Calculations on Mn3Co in Pmmm with DFT-PBEsol (remark: doubtful) yield a lowest optical phonon at the zone centre (negative if imaginary) of 145.0 cm⁻¹.

With hybrid DFT (HSE06), we obtain for trigonal GaB3As3Sb in P3m1, No. 156 a lowest optical phonon at the zone centre (negative if imaginary) of 66.40 cm⁻¹.

With DFT-PBEsol, we obtain for hexagonal aluminum indium phosphide Al2InP3 in P6322, No. 182 (under biaxial strain of -1.2% in the (10-10) plane) a lowest optical phonon at the zone centre (negative if imaginary) of 49.78 cm⁻¹.

With rVV10, we obtain for trigonal Ge6SSeTe4 in P3m1, No. 156 (under biaxial strain of -2% in the (0001) plane) a lowest optical phonon at the zone centre (negative if imaginary) of 29.03 cm⁻¹.